Calculated properties

formula	symmetry	case	method	remark	log10 of the vacancies per host atom needed to trap half of the F (100 °C)	log10 of the vacancies per host atom needed to trap half of the F (400 °C)	log10 of the vacancies per host atom needed to trap half of the F (800 °C)
Nb4N3	I4/mmm	F trapped at a vacancy of N, the lowest of the inequivalent N sites	DFT (r2SCAN)	not checked against measurements; the lowest interstitial has a host atom off its site, which may take a high barrier to reach	-12.8	-7.0	-4.3
niobium(IV) carbide (NbC)	#225	bound F–vacancy pair, with the vacancy on the C site,	PBEsol on rescaled r2SCAN geometries	not checked against measurements	-51.7	-28.3	-17.4
TiTaN2	I41/amd	F trapped at a vacancy of N	PBEsol on rescaled r2SCAN geometries	not checked against measurements; the real crystal is probably full of vacancies, unlike this ideal one	-62.0	-34.5	-21.8
ZrC	Fm-3m	F trapped at a vacancy of Zr	PBEsol on rescaled r2SCAN geometries	not checked against measurements; the lone vacancy reconstructs, with host C displaced off the lattice sites	-57.0	-31.3	-19.4